clean Ru(0001), MoCl5 adsorbed on a full inhibitor layer of butanethiol (bound by BuSH → C4H9S* + ½ H2; 5.7 per nm²), less one molecule per cell,, 1.57 nm² cell, gas at 10 Pa by transition-state theory on r2SCAN+rVV10 (remark: not checked against measurements; it binds more strongly between the inhibitors; the adsorbed precursor is ionized, so this holds only at about one per cell; with estimated vibrations) → log10 of the equilibrium fractional coverage by the intact molecule at 400 °C, ignoring reactions 0.0